First-principles data

* Mn4Al3 in C2/m: r2SCAN γ (most stable face and termination) 1.43 J m⁻², Φ (lowest-energy face, lowest-energy termination) 4.16 eV
* monoclinic MnCo<sub>3</sub>B<sub>4</sub> in Pm, No. 6: r2SCAN γ (most stable face and termination) 2.73 J m⁻²
* cubic ScTaRu<sub>2</sub> in Fm-3m, No. 225: PBEsol γ (most stable face and termination) 2.25 J m⁻², Φ (lowest-energy face, lowest-energy termination) 2.48 eV
* orthorhombic TiSnSb in Fddd, No. 70: r2SCAN+rVV10 γ (most stable face and termination) 0.99 J m⁻², Φ (lowest-energy face, lowest-energy termination) 4.41 eV
* tetragonal Sc<sub>2</sub>Ni<sub>2</sub>Sn in P4/mbm, No. 127: r2SCAN γ (most stable face and termination) 1.19 J m⁻², Φ (lowest-energy face, lowest-energy termination) 3.51 eV
* hexagonal Sc<sub>5</sub>Sn<sub>3</sub> in P6<sub>3</sub>/mcm, No. 193: r2SCAN γ (most stable face and termination) 1.05 J m⁻²
* tetragonal LaAg<sub>2</sub>Si<sub>2</sub> in I4/mmm, No. 139: r2SCAN γ (most stable face and termination) 1.14 J m⁻², Φ (lowest-energy face, lowest-energy termination) 4.02 eV
* GeSb4Se4 in P-3m1: r2SCAN+rVV10 γ (most stable face and termination) 0.21 J m⁻², Φ (lowest-energy face, lowest-energy termination) 4.82 eV
* orthorhombic Sr<sub>2</sub>Zn<sub>3</sub> in Cmcm, No. 63: r2SCAN γ (most stable face and termination) 0.36 J m⁻², Φ (lowest-energy face, lowest-energy termination) 2.54 eV
* orthorhombic Y<sub>3</sub>ZnGa<sub>2</sub> in Cmcm, No. 63: r2SCAN γ (most stable face and termination) 0.87 J m⁻², Φ (lowest-energy face, lowest-energy termination) 2.96 eV
* cubic Sc<sub>6</sub>Al<sub>2</sub>O in Fm-3m, No. 225: r2SCAN γ (most stable face and termination) 1.22 J m⁻², Φ (lowest-energy face, lowest-energy termination) 3.23 eV
* monoclinic Mn<sub>2</sub>Fe<sub>3</sub>Al<sub>3</sub> in Cm, No. 8: r2SCAN γ (most stable face and termination) 1.87 J m⁻², Φ (lowest-energy face, lowest-energy termination) 4.45 eV